First-principles data

compound & space group & case & theory & result \\
\hline
monoclinic CaO$_{6}$ReSr$_{2}$ & #14 & - & r2SCAN & d(log moment)/d(log volume) 0.30; B 125 GPa \\
ScTa2NbC4 & P2/m & - & r2SCAN & interband part of Im ε(ω) at a photon energy of 0.5 eV 58; interband part of Im ε(ω) at a photon energy of 0.75 eV 19; interband part of Im ε(ω) at a photon energy of 1 eV 11; interband part of Im ε(ω) at a photon energy of 1.25 eV 8.9; interband part of Im ε(ω) at a photon energy of 1.5 eV 7.3; interband part of Im ε(ω) at a photon energy of 2 eV 6.9 \\
orthorhombic Cr$_{2}$O$_{6}$Pd & #58 & - & r2SCAN+U & shear elastic modulus 87.4 GPa; E-modulus 224 GPa; Poisson's ratio 0.28; calculated density 5.50 g cm⁻³; B 158 GPa; elastic anisotropy index Aᵁ 0.88 \\
monoclinic Cl$_{6}$CoKRh & #5 & - & r2SCAN+U+rVV10 shifted to the HSE06 gap & refractive index n$_{c}$ at 589 nm 1.88; refractive index n$_{a}$ at 589 nm 1.95; refractive index n$_{b}$ at 589 nm 1.95 \\
monoclinic Ag$_{3}$S$_{2}$SbSe$_{2}$ & #5 & 121Sb Mössbauer spectroscopy & r2SCAN+rVV10 & Sb isomer shift relative to InSb 0.54 mm/s; Sb quadrupole coupling constant 1.12 mm/s; main component V$_{zz}$ of the EFG tensor at Sb -2.55 ×10²¹ V/m²; electric field gradient asymmetry η at the antimony nucleus 0.41 \\
tetragonal BiO$_{12}$Pu$_{3}$Rb$_{4}$ & #139 & - & r2SCAN & effective density of states for holes at room temperature 3e+20 cm⁻³; spacing between the uppermost valence band and the next one of like spin 0.31 eV; depth of the opposite-spin valence-band top below the VBM 0.73 eV \\
NiAuZn & Cm & - & r2SCAN & 3d orbital population per Ni atom (occupied states) 9.0; band center ε_3d − E$_{F}$ of occupied Ni states -1.36 eV; 5d orbital population per Au atom (occupied states) 9.7; band center ε_5d − E$_{F}$ of occupied Au states -5.29 eV; 3d orbital population per Zn atom (occupied states) 10; band center ε_3d − E$_{F}$ of occupied Zn states -7.64 eV \\
AuPu(PO4)2 & C2/m & - & r2SCAN & magnetization 0.17 T; spin polarization of the density of states at the Fermi level 100 % \\
orthorhombic Ga$_{4}$PdRuSc$_{2}$ & #38 & - & r2SCAN & size of the Pd NMR quadrupolar coupling C$_{Q}$ 115 MHz; highest zero-field quadrupole resonance frequency of the Pd nuclei 34.3 MHz \\
C2H8AgClN2O4 & P21/c & - & r2SCAN+rVV10 & main component V$_{zz}$ of the EFG tensor at Ag -24.1 ×10²¹ V/m²; electric field gradient asymmetry η at the silver nucleus 0.26; main component V$_{zz}$ of the EFG tensor at Cl 0.51 ×10²¹ V/m²; electric field gradient asymmetry η at the chlorine nucleus 0.74; size of the Cl NMR quadrupolar coupling C$_{Q}$ 0.999 MHz; highest zero-field quadrupole resonance frequency of the Cl nuclei 0.543 MHz \\
cubic CCaRh$_{3}$ & #221 & - & r2SCAN & DOS at the Fermi level 0.72 per eV per atom \\
orthorhombic Mg$_{4}$Pd$_{4}$Sr$_{3}$ & #71 & - & r2SCAN & 4d orbital population per Pd atom (occupied states) 9.7; band center ε_4d − E$_{F}$ of occupied Pd states -2.91 eV \\
tetragonal PdPt$_{2}$Sn & #123 & - & r2SCAN & d$_{NN}$(Pd–Sn) 2.84 Å; Pt–Pt nearest-neighbor distance 2.84 Å \\
hexagonal GaSmZn & #194 & - & r2SCAN & formation energy per atom -0.65 eV per atom \\
orthorhombic Ge$_{2}$NdPt & #71 & - & r2SCAN & worst-axis resistivity scaling figure of merit ρ$_{0}$ × λ 42.0 ×10⁻¹⁶ Ω m² \\
TlFe2SnCl8 & P1 & - & r2SCAN+U+rVV10 & d$_{NN}$(Fe–Cl) 2.18 Å; d$_{NN}$(Sn–Cl) 2.56 Å; d$_{NN}$(Tl–Cl) 3.13 Å \\
monoclinic Ca$_{2}$InO$_{6}$Rh & #14 & - & r2SCAN & size of the In NMR quadrupolar coupling C$_{Q}$ 113 MHz; highest zero-field quadrupole resonance frequency of the In nuclei 17.9 MHz; main component V$_{zz}$ of the EFG tensor at Rh 14.9 ×10²¹ V/m²; electric field gradient asymmetry η at the rhodium nucleus 0.33 \\
trigonal CuF$_{6}$GaNi & #163 & - & r2SCAN+U & 4p orbital population per Ga atom (occupied states) 0.5; normalized first moment of the occupied Ga 4p projected density of states about the VBM -8.53 eV; 2p orbital population per F atom (occupied states) 5.6; normalized first moment of the occupied F 2p projected density of states about the VBM -7.20 eV \\
monoclinic C$_{13}$H$_{19}$ClO$_{3}$ & #4 & - & r2SCAN+rVV10 & electron band mass 38.00 m_0 \\
tetragonal Bi$_{2}$CaCs$_{2}$Sr & #115 & - & r2SCAN+rVV10 shifted to the HSE06 gap & ordinary refractive index at 589 nm 3.22; refractive index n$_{c}$ at 589 nm 3.39 \\
trigonal In$_{2}$Pd$_{3}$Sc & #164 & - & r2SCAN & C$_{abs}$/V of a small sphere in water (400–700 nm) 22 μm²/μm³; C$_{abs}$/V of a small sphere in water (700–1350 nm) 6.6 μm²/μm³ \\
monoclinic CuNbTi & #11 & - & r2SCAN & Drude plasma frequency 3.47 eV; √⟨v_F²⟩ 3.11 ×10⁵ m/s; bulk resistivity × electron mean free path 14.1 ×10⁻¹⁶ Ω m²; lowest Drude plasma frequency 3.11 eV; maximum plasma energy ħω_p 3.76 eV; resistivity–mean free path product along the best axis 12.6 ×10⁻¹⁶ Ω m² \\
monoclinic CoLa$_{6}$Pd$_{2}$ & #14 & - & r2SCAN & mean atoms-in-molecules (AIM) charge on La 0.86 e; mean atoms-in-molecules (AIM) charge on Co -1.55 e; mean atoms-in-molecules (AIM) charge on Pd -1.81 e \\
Mn$_{2}$Ti Laves phase & - & - & r2SCAN & L* value 79; CIELAB a* 2; CIELAB b* 2; chroma C* 3 \\